Calculated properties

crystal	system	method	remark	result
Ga-Zn-O in the amorphous phase (Ga:Zn at. ratio 2:1)	Ga atom (bonded to 4 O; 3.34 Å from the defect) at an O vacancy holding one H (charge -1; as H on metal; the missing O was bonded to 2 Ga and 1 Zn; nearest metals Ga at 1.8 Å, Ga at 1.9 Å, Ga at 3.1 Å, Ga at 3.1 Å and Zn at 3.3 Å)	LAK on r²SCAN geometries	such values missed their lab check; a learned potential made the glass; metals trap two of the electrons	quadrupole coupling C_Q of ⁷¹Ga -6.2 MHz
amorphous Ga-Zn oxide (Ga:Zn = 5:1)	Ga atom (bonded to 4 O; 3.84 Å from the defect) at interstitial H (charge -1; as H on metal; nearest metals Ga at 1.6 Å, Ga at 2.3 Å, Ga at 2.8 Å, Ga at 2.9 Å and Zn at 3.0 Å)	DFT-r2SCAN	such values missed their lab check; a learned potential made the glass; usually not the lowest form at this charge	quadrupole coupling C_Q of ⁷¹Ga 16.0 MHz; field-gradient asymmetry η 0.46
In-Ga-O in the amorphous phase (In:Ga at. ratio 1:5)	Ga atom (bonded to 4 O; 2.84 Å from the defect) at interstitial H (charge -1; as H on metal; nearest metals Ga at 1.5 Å, In at 2.5 Å, Ga at 2.8 Å, Ga at 2.9 Å and Ga at 3.2 Å)	HSE06 on r²SCAN geometries	such values missed their lab check; a learned potential made the glass; usually not the lowest form at this charge	quadrupole coupling C_Q of ⁷¹Ga 17.6 MHz